First-principles data

Crystal; Space group; System; Method; Remark; Result; expt.
CsBSe3; P21/c; (001) surface, 11.8 Å film; PBE0@PBE; -; theoretical min. direct gap 3.314 eV; -
L12 Al3Hf (111); Pm-3m, no. 221; 16.4 Å film; PET-OMAD-S (machine-learned potential); -; E_surf 1.21 J/m2; -
WS2; -; S-site Br in a sheet, 1 in 24; PBEsol; doubtful: the moment doesn't fit the electron count, so bands are partly filled on this k-mesh; "net magnetic moment of the simulation cell (spin only) 0.555 Bohr magnetons; highest spin magnetic moment among all atomic sites 0.076 Bohr magnetons"; -
LuH2; I4/mmm, no. 139; neutral H vacancy defect, under -2% of biaxial strain in the (001) plane, 24-atom cell, H-rich; PET-MAD-S 1.6 (machine-learned potential); -; defect formation energy 1.07 eV; -
YBr; P-3m1, no. 164; -; rVV10; -; mean atomic volume 30.7 A^3/atom; -
ordered Ge0.75Si0.25O2; Cmmm, no. 65; O-site As (site 3 of 3), 1 in 16; r²SCAN; -; "net magnetic moment of the simulation cell (spin only) 1 Bohr magnetons; highest spin magnetic moment among all atomic sites 0.340 Bohr magnetons"; -
C54 TiSi2; Fddd; under +2.4% of biaxial strain in the (001) plane; r²SCAN; -; average DOS within approximately ±0.4 eV of the Fermi level 0.342 states/eV per atom; -
FeZnTe2; P-3m1, no. 164; -; PET-OMat-S (machine-learned potential); -; mean atomic volume 20.2 A^3/atom; -
Mg2SnSiN4; I-4; neutral Mg vacancy (site 2 of 2), 32-atom cell; PBEsol; -; "net magnetic moment of the simulation cell (spin only) 2 Bohr magnetons; highest spin magnetic moment among all atomic sites 0.327 Bohr magnetons"; -
corundum-type Ti2O3; -; -; PBE; -; "a-axis lattice constant 5.105 Å; c-axis lattice parameter 14.02 Å"; a = 5.16, c = 13.57 Å
TiWSiGe; Pmm2, no. 25; W-site Ta, 1 in 8; rev-vdW-DF2; doubtful: it includes the strain energy of another functional's geometry; substitution energy -0.59 eV; -
Ca6Ge2SO; C2/m, no. 12; -; PBEsol; -; bulk modulus 50 GPa; -